DFT results

cubic nickel (Fm-3m), solute Ag on the (111) surface, unreconstructed, with the A step (close-packed, with a square microfacet), on the vicinal (557) surface with terraces 12.0 Å wide, one Ag per 7.3 Å of step, with Ag as an adatom on the terrace, in an fcc hollow
functional: PBEsol
magnetic moment on the Ag atom: 0.0 μB

SiO2(101) (α-cristobalite, 4.9 single silanols/nm²), band of the O-H stretch of hydrogen-bonded OH bonded to Si (one mode per cell) at the reacting site after the step O-HfCl3* + NH3 → O-HfCl2(NH2)* + HCl (earlier: HfCl4 binds at O-H and loses Cl as HCl), 1.6 nm² cell
functional: r²SCAN+rVV10
remark: such values missed their lab check in r2SCAN+rVV10; the product may have lower forms; rough for a hydrogen-bonded group
Morse-estimated fundamental ν_01: 2789 cm-1

the gas-phase dissociative electron attachment e⁻ + SnMe2F → SnMe2 + F⁻
functional: B2GP-PLYP-D3(BJ)//ωB97X-D3(BJ)
remark: not checked against measurements
E_th (thermochemical, 0 K): 0.62 eV

amorphous InGaZnO_x (In/Ga/Zn molar ratio 1/4/1), Ga atom (bonded to 5 O; 3.67 Å from the defect) at interstitial H (charge -1; as a hydroxyl; nearest metals Ga at 2.4 Å, Ga at 2.5 Å, Ga at 2.9 Å, In at 3.1 Å and Ga at 3.3 Å)
functional: HSE06 on r²SCAN geometries
remark: such values missed their lab check; a learned potential made the glass; metals trap two of the electrons, and in HSE06 such forms are almost never as stable as charge +1
⁷¹Ga C_Q: 15.1 MHz